| compound | space group | theory | remark | highest-frequency Γ mode without LO–TO splitting [cm⁻¹] |
|---|---|---|---|---|
| Ni₂TaB₄ | Immm | DFT (PBEsol) | without LO-TO splitting | 844 |
| CdPb3S2SeTe | I4mm | PET-MAD-S 1.6 (machine-learned potential) | without LO-TO splitting | 243 |
| CuCo₃TiTa | R3m | EAM (force field) | without LO-TO splitting | 414 |
| ScBi₂S₄I | C2/m | PET-MAD-S 1.6 (machine-learned potential) | without LO-TO splitting | 292 |